Computed values

## AgAs2NiSr2 in #187
r²SCAN results
plasma energy: 3.16 eV
rms electron group velocity at EF: 4.05 ×10⁵ m/s
interconnect figure of merit ρλ: 25.6 ×10⁻¹⁶ Ω m²
minimum plasma frequency: 0.46 eV
largest principal plasma frequency: 3.86 eV
figure of merit ρλ along the optimal transport axis: 17.8 ×10⁻¹⁶ Ω m²

## OsSi2Zr2 in #127
r²SCAN results
plasma energy: 1.94 eV
rms electron group velocity at EF: 2.69 ×10⁵ m/s
interconnect figure of merit ρλ: 42.1 ×10⁻¹⁶ Ω m²
minimum plasma frequency: 1.80 eV
largest principal plasma frequency: 2.18 eV
figure of merit ρλ along the optimal transport axis: 32.0 ×10⁻¹⁶ Ω m²

## V3W in #123
r²SCAN results
plasma energy: 5.65 eV
rms electron group velocity at EF: 3.73 ×10⁵ m/s
interconnect figure of merit ρλ: 6.53 ×10⁻¹⁶ Ω m²
minimum plasma frequency: 5.15 eV
largest principal plasma frequency: 6.54 eV
figure of merit ρλ along the optimal transport axis: 4.85 ×10⁻¹⁶ Ω m²

## La5SSb4 in #71
r2SCAN+rVV10 results
plasma energy: 2.63 eV
rms electron group velocity at EF: 5.56 ×10⁵ m/s
interconnect figure of merit ρλ: 41.3 ×10⁻¹⁶ Ω m²
minimum plasma frequency: 2.33 eV
largest principal plasma frequency: 2.79 eV
figure of merit ρλ along the optimal transport axis: 37.2 ×10⁻¹⁶ Ω m²